Calculated properties

Within transition-state theory on r2SCAN+rVV10 (no better than guessing on published processes), the initial uptake of HfCl4 after the inhibitor aniline (100 Pa; a layer with a one-molecule gap in each cell wherever it stays) on bare TiSi2(001) (C54 phase) vs OH-terminated amorphous SiO2 (4.1 groups/nm²) (precursor at 10 Pa) (remark: this method missed its lab check on sticking probabilities; first steps on ideal surfaces, not a film's selectivity; one patch of a glass that a learned potential made; the limits are for a further step that takes 1 s or no time; the slab has a lower form; this approach missed its lab check on selectivity; uptake on TiSi2(001) is rough) is found to have a lower limit of log10 of the uptake rate on TiSi2(001) over that on SiO2 at 150 °C of -11.1, a lower limit of log10 of the uptake rate on TiSi2(001) over that on SiO2 at 250 °C of -12.4, a lower limit of log10 of the uptake rate on TiSi2(001) over that on SiO2 at 350 °C of -13.2, a log10(r_TiSi2(001)/r_SiO2) upper bound (150 °C) of -3.6, a log10(r_TiSi2(001)/r_SiO2) upper bound (250 °C) of -3.8 and a log10(r_TiSi2(001)/r_SiO2) upper bound (350 °C) of -3.8.